Calculated properties

TiO2 with an amorphous structure, one N2 molecule, lowest-energy site in one cell, centered 1.77 Å from the nearest atom of the pristine glass, shortest contact N–O 2.40 Å / PBE0-D3(BJ) on r2SCAN+rVV10 geometries (remark: not checked against measurements; a learned potential made the glass; bonds of the glass change) / incorporation energy relative to the isolated gas species (negative if bound) 0.79 eV
Mn diffusion along the coincidence interface between Rh (111) and the (0001) face of β-Si3N4, surface cell ratio 25:3, misorientation 30°, ε1 = 2% and ε2 = 2% in Si3N4 / r2SCAN meta-GGA (remark: this method missed its lab check; an idealized interface) / E_seg relative to the most stable bulk Rh site (negative = bound) -0.41 eV
amorphous-state HfOF2, ligand transfer F* + Sn(acac)2 → acac* + SnF(acac), which hands acac to a top Hf atom (originally bonded to 6 F), surface area of 1.39 nm² per cell / HSE06-D3(BJ)//r2SCAN+rVV10 (remark: not checked against measurements; one site of one small amorphous model) / ΔE_min of the bound states found relative to the separated reactants -3.03 eV / reaction energy from the most strongly bound state found to the separated products 2.14 eV
TaI5···(CH3)2NNH2 reactant complex on the gas-phase protonolysis pathway to Ta(CH3N(CH3)NH)I4 + HI, calculated as a singlet / ωB97X-D3(BJ) / entropy relative to the separated reactants at 298 K and 1 bar -179.3 J/(mol K) / total Hirshfeld charge of the reactant 1 fragment -0.20 e
4H-SiC, vanadium-for-Si substitution next to a P-for-C substitution, 4H polytype, charge 0, spin 1, on the quasi-cubic site of C and the quasi-cubic site of Si, about C3v symmetry, nucleus: C with 4 Si at 1.93 to 1.94 Å and 1 V at 2.47 Å, 2.47 Å from the atom with the most spin / HSE06 hybrid DFT / ¹³C hyperfine tensor eigenvalue with the smallest absolute value -2.08 MHz / principal ¹³C hyperfine coupling constant of intermediate magnitude -2.57 MHz / ¹³C hyperfine principal value A_zz (largest in magnitude) -2.57 MHz / core-polarization contribution to the ¹³C isotropic hyperfine coupling constant -1.05 MHz
V_O–H complex near the a-La2O3/a-SiO2 interface, in the amorphous La2O3, 6.1 Å away from interface 1 / HISS (remark: one site in one model; the passivant doesn't stay bonded at the defect; includes a wider rearrangement of the stack; its depth differs with its charge; the same calculation in HSE06 missed its lab check) / (+3/+1) charge transition level above the VBM of amorphous La2O3 3.42 eV
thermal atomic layer deposition of nickel on Ni(111) from cyclopentadienylnickel nitrosyl and then HCHO, doses: 10 Pa for 2 s then 100 Pa for 10 s, with 5 s purges / a mean-field microkinetic model on rev-vdW-DF2 (worse than guessing on published processes) (remark: this model missed its lab check; may miss an oxide, with no Hubbard U; the model has no sink for the precursor's carbon, so any that stays limits growth; no growth of Ni, with solid C favoured; that may be false, as this functional puts deposition too far uphill) / net Ni deposition per ALD cycle at 100 °C 0.015 atoms/nm² / net Ni deposition per ALD cycle at 300 °C 0.0074 atoms/nm²
monoclinic HfO2 [P21/c], N on O's site next to Ta on Hf's site, on the O site with 4 Hf neighbours at a mean 2.20 Å, net spin 1 μB at charge +1 and 0 μB at charge 0, in a metastable form at charge +1 / HISS (remark: one charge is never the lowest (negative U); such values missed their lab check) / emission FWHM at 0 K for electron capture in charge state +1 0.56 eV
interstitial F at the coincidence interface of Si-terminated CoSi2(111) with bcc Ta(110), Γ = 1/1.22 atoms/nm², 5:8 interface supercell, twisted by 24.7°, Ta lattice strained 0.5% and -1.5% / r2SCAN meta-GGA (remark: not checked against measurements; an idealized interface, with no sites tried inside the Ta) / segregation energy from its most stable form, which pushes one Co off its site into an interstice, in bulk CoSi2 (negative if bound) (most stable site) -1.15 eV
RuSi [Pm-3m, #221], uniaxial deformation normal to the (100) planes, Poisson effect suppressed / r2SCAN meta-GGA (remark: run without spin, though a magnetic state lies lower at the highest stress; past the first instability in r2SCAN) / frequency of the softest non-translational phonon mode in a small supercell under 12% tensile strain (negative values denote imaginary modes) -2.65 THz / frequency of the softest non-translational phonon mode in a small supercell under 21% tensile strain (negative values denote imaginary modes) -5.42 THz / frequency of the softest non-translational phonon mode in a small supercell under 33% tensile strain (negative values denote imaginary modes) -6.26 THz
a-InZnO (In:Zn = 5:1), Zn atom (neighbours O at 1.89, 1.98 and 2.02 Å; H at 1.69 Å; nearest metal In at 2.88 Å; 1.69 Å from the defect) at interstitial H (charge -1; as H on metal; nearest metals Zn at 1.7 Å, In at 2.0 Å, Zn at 2.5 Å, Zn at 3.2 Å and In at 3.3 Å) / LAK ΔSCF on r2SCAN geometries (remark: not checked against measurements; a learned potential made the glass; usually not the lowest form at this charge; without the cell's charged background, about 0.2 eV higher per unit of positive charge) / Zn 2p core-level binding energy shift relative to the Zn average in the defect-free film -0.28 eV
Zn/Mo co-substituted Pca2₁ ZrO2 (Zn on 6.25% of cation sites, Mo on 6.25% of cation sites), zero pressure, single Zr28Zn2Mo2O64 SQS realization, uniform (no nucleation or domain walls) switching through the tetragonal phase / r2SCAN+rVV10 (remark: the tetragonal structure is distorted) / mean anion shift relative to the cation sublattice 0.547 Å / effective charge per anion over the polarization reversal path -2.00 e
La-doped HfO2/SiO2 on Si(001), Hf atom (bonded to 5 O at 1.93 to 2.18 Å; 0.7 Å into the amorphous HfO2 from the SiO2/HfO2 interface nearest the channel's upper face) in a stack / PBEsol ΔSCF on HSE06 geometries (remark: atoms' shifts narrowly missed their lab check; one small model of the interface; a final state kept from drawing electrons into an empty level; the frozen core made Hf's shifts 21% too large in test molecules) / Hf 4f XPS peak shift towards higher binding energy from the average position inside the amorphous HfO2 0.23 eV / Hf 4f binding energy shift without final-state screening, measured from the average line inside the amorphous HfO2 0.01 eV / core-hole screening contribution to the Hf 4f shift with respect to the average line in the interior of the amorphous HfO2 0.22 eV
a-InGaO (In:Ga = 1:2), Ga atom (bonded to 5 O; to 4 O without the defect; 3.45 Å from the defect) at an O vacancy holding two H (charge +2; as one H on metal and a hydroxyl; the missing O was bonded to 2 In and 1 Ga; nearest metals Ga at 1.9 Å, In at 2.3 Å, In at 2.4 Å, In at 3.4 Å and Ga at 3.5 Å) / LAK on r2SCAN geometries (remark: such values missed their lab check; a learned potential made the glass; includes a lasting rearrangement of the glass) / ⁷¹Ga NMR quadrupolar coupling parameter C_Q -12.2 MHz
interstitial O near the Si(001)/HfO2 interface, interface 2 (lower (001) face of Si, against HfO2), 0.9 Å into the Si, coordinated by 2 Si in charge state 0 and by 2 Si in charge state -2 / HISS (remark: one site in one model; shallow levels aren't counted) / Fermi-level-independent charge state within the band gap of Si 0.00 e
Si(001)-(2×1) with SB steps having rebonded edges and H passivation away from the reaction site, reaction SiH2CH3* + H* → SiH2* + CH4(g) (elimination from an adsorbed fragment; the group's CH3 leaves with the other site's H) at two neighbouring rebonded atoms at a step's foot (Si-SiH2CH3 and Si-H), A = 4.73 nm² per surface cell / rev-vdW-DF2//r2SCAN+rVV10 (remark: not checked against measurements) / E_a (relative to the path's starting point) 2.76 eV
amorphous Ga-Zn oxide (Ga:Zn = 2:1), O atom (bonded to 2 Ga and 1 Zn; 2.65 Å from the defect) at interstitial H (charge +1; as a hydroxyl; nearest metals Ga at 2.3 Å, Ga at 2.6 Å, Ga at 2.7 Å, Ga at 3.1 Å and Ga at 3.3 Å) / LAK on r2SCAN geometries (remark: such values missed their lab check; a learned potential made the glass; includes a lasting rearrangement of the glass) / ¹⁷O C_Q 5.03 MHz
a-Al2O3 on (-201)-oriented β-Ga2O3, O atom (bonded to 3 Al at 1.80 to 1.88 Å; 2.5 Å from the defect's centre; 1.9 Å into the amorphous Al2O3 from the interface) at an O vacancy (charge 0; 1.0 Å into the amorphous Al2O3 from the interface) in a stack / HSE06 ΔSCF (remark: atoms' shifts narrowly missed their lab check; one small model of the interface; the glass has partly ordered) / O 1s binding energy shift with respect to the same atom without the defect 0.05 eV
SiO2 on the polar faces of GaN, Ga atom (bonded to 3 N at 1.91 to 1.93 Å and 1 Cl at 2.46 Å; bonded to the added Cl; 0.8 Å into the GaN from the interface at the Ga face (0001) of GaN) at a Ga dangling bond (backed by three N) with added Cl (charge 0; 0.1 Å into the amorphous SiO2 from the interface at the Ga face (0001) of GaN) in a stack / HSE06 hybrid DFT (remark: one small model of the interface) / IAO partial charge on Ga in the ground state 0.89 e
m-ZrO2, Nb-for-Zr substitution next to a Ga-for-Zr substitution, charge +1, spin 1/2, about C1 symmetry, nucleus: Zr with 7 O at 2.04 to 2.27 Å, 2.27 Å from the atom with the most spin / HSE06 hybrid DFT (remark: a lower, rearranged state exists; the isotropic part is numerically unsure by about 3 MHz; the isotropic part lacks core polarization) / smallest-magnitude principal value of the ⁹¹Zr hyperfine tensor 8.55 MHz / intermediate-magnitude principal value of the ⁹¹Zr hyperfine tensor 9.26 MHz / largest-magnitude principal value of the ⁹¹Zr hyperfine tensor 10.8 MHz
HfZrO4 [Pc, #7], Cr-for-Hf substitution, polar orthorhombic phase, Hf and Zr in alternate (001) planes, charge -2, spin 2, about C1 symmetry, nucleus: O with 2 Zr at 2.06 to 2.18 Å and 1 Hf at 2.11 Å, 2.5 Å from the atom with the most spin / PBEsol on HSE06 geometries / a_iso(¹⁷O) -7.98 MHz / ¹⁷O dipolar hyperfine coupling T (A∥ = a_iso + 2T) -1.01 MHz / Voronoi spin population of the atom 0.044 electrons
gas-phase abstraction Sc(Me-amd)3 + CH3 → Sc(CH3NC(CH3)NCH2)(Me-amd)2 + CH4, Me-amd: N,N'-dimethylacetamidinate / ωB97M-V//ωB97X-D3(BJ) / Eckart tunneling correction factor for the highest transition state at 100 °C 4.1 / Eckart tunneling correction factor for the highest transition state at 200 °C 2.4 / Eckart tunneling correction factor for the highest transition state at 300 °C 1.8 / Eckart tunneling correction factor for the highest transition state at 400 °C 1.5
reaction SiCl4* → SiCl3* + Cl* on Si-terminated IrSi(011) (axes b < a < c) precovered with 10.2 P per nm², in-plane cell area 1.57 nm² / rev-vdW-DF2 (remark: not checked against measurements; the surface itself rearranges; the layer rearranges into a higher form than its reference, and a lower one may exist; an adsorbed state may be short-lived) / ΔE_rxn (species adsorbed separately) 0.14 eV
AlAs (F-43m) with Ge on 3.12% of the Al sites (6.8×10²⁰ cm⁻³), periodic array of neutral dopants, at the undoped r2SCAN lattice, no spin-orbit coupling / LAK on r2SCAN geometries (remark: not checked against measurements) / calculated centre of gravity of the majority-spin impurity band in the band gap above the top of the valence band 1.85 eV / calculated in-gap impurity band minimum above the VBM (majority spin) 1.53 eV / calculated highest energy of the dopant-induced gap band in the majority spin channel with respect to the VBM 1.94 eV / electron filling of the in-gap majority-spin dopant band 98 % / in-gap IB weight on Ge (majority spin, ↑) 30 % / weight of the majority-spin in-gap impurity band on the neighbors of Ge 44 %
a-InZnO (In:Zn = 2:1), O atom (bonded to 4 In; 3.45 Å from the defect) at an O vacancy with one H 3.1 Å away (charge -1; as H on metal; the missing O was bonded to 3 In; the metals nearest to the vacant site are In at 1.5 Å, In at 2.1 Å, In at 2.4 Å, Zn at 2.4 Å and In at 3.6 Å) / LAK on r2SCAN geometries (remark: such values missed their lab check; a learned potential made the glass; it may ionize in a larger cell; metals trap two of the electrons, and in HSE06 such forms are almost never as stable as charge +1; includes a lasting rearrangement of the glass) / ¹⁷O C_Q -1.59 MHz
elementary step Co(CO)3(NO)* → Co(CO)2(NO)* + CO* on CoAl(110) (Al/Co termination) precovered with 4.4 CO per nm², in-plane cell area 0.91 nm² / optB88-vdW//rev-vdW-DF2 (remark: the same calculation in rev-vdW-DF2 missed its lab check on clean surfaces' barriers; no saddle was found on the path) / forward barrier on the proposed reaction coordinate, measured from the adsorbed reactant 0.00 eV / energy of the highest point on the proposed path relative to the gas-phase reactant -2.62 eV / change in peak energy of the proposed reaction pathway from the clean surface, both referenced to the gas phase 0.03 eV
normal-density amorphous SiO2 generated by bond switching, one HCl molecule, most stable site in a single supercell, center 2.74 Å from the nearest unperturbed host atom, shortest guest–host distance d(H–O) = 1.74 Å, static / r2SCAN+rVV10 (remark: the glass is a bond-switching model) / highest harmonic frequency of the guest (host atoms fixed) 2630 1/cm / 2nd highest harmonic vibrational wavenumber of the guest in the rigid glass 570 1/cm / ω_harm of the guest (3rd highest mode, fixed host) 420 1/cm / 4th highest harmonic normal-mode frequency of the gas species with the glass network fixed 160 1/cm / 5th highest harmonic normal-mode frequency of the gas species with the glass network fixed 100 1/cm / 6th highest harmonic normal-mode frequency of the gas species with the glass network fixed 60 1/cm
OH/H-terminated AlN(10-10) (one OH on each surface Al, one H on each surface N), band of the bend of NH bonded to three Al (mixed with the bend of OH bonded to Al and Mo; the 2nd highest in wavenumber of 3 such; 2 modes per cell) at the reacting site after the step O-H* + MoO2Cl2 → O-MoO2Cl* + HCl, in-plane cell area of 0.9 nm² / rev-vdW-DF2 (remark: not checked against measurements; the product may have lower forms) / integrated IR absorption intensity per cell, polarised along the surface normal 200 km/mol
one Mo atom filling a single Al vacancy in the top atomic layer of the Al-terminated (100) facet of NiAl / RPBE on rescaled rev-vdW-DF2 geometries (remark: the same calculation in rev-vdW-DF2 missed its lab check on pure metals; the clean slab may be magnetic) / Mo_Al defect formation energy with chemical potentials from solid Mo and solid Al 1.90 eV
β-Si3N4(0001) surface terminated with 6.0 NH2 and 6.0 NH per nm², gain peak (mostly the symmetric N-H stretch of hydrogen-bonded NH2 bonded to Hf and Si) in the infrared difference spectrum (after less before, reacting groups only, field normal to the surface, 20 cm-1 line width) of the step N-H* + HfCl4 → N-HfCl3* + HCl, in-plane cell area of 1.5 nm² / r2SCAN+rVV10 (remark: not checked against measurements; the product may have lower forms) / IR band strength gained per cell, quoted for a single line with the same peak height 9.0 km/mol
a-GaZnO (Ga:Zn = 5:1), Ga atom (with a share of the trapped electrons; neighbours O at 1.84, 1.86 and 1.89 Å; nearest metal Ga at 2.83 Å; 1.71 Å from the defect) at an O vacancy (charge 0; the missing O was bonded to 2 Ga and 1 Zn; nearest metals Zn at 1.6 Å, Ga at 1.7 Å, Ga at 1.7 Å, Ga at 3.2 Å and Ga at 3.7 Å) / LAK ΔSCF on r2SCAN geometries (remark: not checked against measurements; a learned potential made the glass) / Ga 2p core-level binding energy shift relative to the Ga average in the defect-free film -0.08 eV
hydroxylated α-Al2O3(0001), with 15.3 bridging OH per nm², Sn atom (bonded to 2 Cl, and to O of the surface) of intact adsorbed SnCl2, coverage 0.73 per nm² / r2SCAN+rVV10 / Sn-Cl bond length (min) 2.60 Å / Sn-Cl bond length (max) 2.61 Å / Sn–O bond length to the surface 2.24 Å / Δz above the uppermost heavy atom of the adsorbate-free surface 2.0 Å